DFT results

| formula | symmetry | case | theory | remark | result |
|---|---|---|---|---|---|
| MnCo2Pt8 | C2/m | (100) plane strained biaxially by -3% | rMS-RPBEl | - | density of states within about 0.4 eV of the Fermi energy 0.849 states/eV per atom; spin polarization P close to the Fermi level -7.24 %; largest local magnetic moment (spin contribution) 3.795 μB |
| CrGa | P4/nmm | - | HSE06 | - | calculated band-gap energy 0.00 eV |
| BaAg2As2 | I4/mmm | under 4 GPa pressure | r2SCAN | - | volumetric change -5.399 % |
| Ag8In3Sn | R3m | +2% [0001] uniaxial strain | PBEsol | - | density of states within about 0.4 eV of the Fermi energy 0.344 states/eV per atom; E_strained − E_unstrained 1.815 meV/atom; uniaxial stress (tension positive) 1.656 GPa |
| YPdP | P-6m2 | - | PET-OMat-S (machine-learned potential) | - | formation energy -1.27 eV/atom |
| CuBSSe | Cc | (100)-plane biaxial strain: +1.6%, cell clamped out of plane | r2SCAN | - | strong-absorption onset (α = 10 μm⁻¹) 2.866 eV; optical reflectivity at a wavelength of 589 nm 27.98 %; index of refraction n for 589 nm light 3.246; optical constant k at λ = 589 nm 0.003; index of refraction n for 193 nm light 2.705; optical constant k at λ = 193 nm 1.616 |
| Ga4BPAs4 | Imm2 | - | HSE06 | - | calculated minimum direct band gap 1.020 eV |
| Cd6SSe4Te | P3m1 | - | PET-OMat-S (machine-learned potential) | - | lowest optical phonon frequency at Γ (imaginary shown as negative) -34.77 cm-1 |
| TaCu5 | C2/m | - | PBEsol | without LO-TO splitting | highest phonon wavenumber at q = 0 (without LO–TO splitting) 245 cm-1 |
| Ga5H9 | I4mm | under 1 GPa pressure | HSE06+D3 | doubtful: two programs disagree under rev-vdW-DF2 | unit-cell parameter c 5.899 angstrom; volumetric change -12.81 % |
| Ba2CrNbO6 | Fm-3m | -0.8% uniaxial strain along [111] | HSE06 | not the ground state | net magnetization 0.30 Bohr magnetons per atom |
| La4Sn2O | I4/mmm | - | vdW-DF | doubtful: it includes the strain energy of another functional's geometry | formation energy -1.32 eV/atom |
| TiRuNi2Si5 | P3m1 | - | PET-OMat-S (machine-learned potential) | - | single-crystal elastic constant C44 65.85 GPa; ν (Hill average) 0.337; isotropic aggregate V_P 6.589 km s⁻¹; polycrystalline shear wave velocity 3.265 km s⁻¹; Debye temperature Θ_D from the average sound velocity 449.0 K |
| ZrTaV6 | Amm2 | - | r2SCAN | - | volume 15.1 Å³ per atom |
| MoPt3Se8 | C2/m | - | r2SCAN+rVV10 | - | density of states within about 0.4 eV of the Fermi energy 0.345 states/eV per atom |
| L12 TiCo3 | Pm-3m | - | MVS | doubtful | density of states within about 0.2 eV of the Fermi energy 0.935 states/eV per atom; mean carrier speed at the Fermi energy 2.556 10⁵ m/s; spin polarization P close to the Fermi level -91.65 %; largest local magnetic moment (spin contribution) 1.259 μB |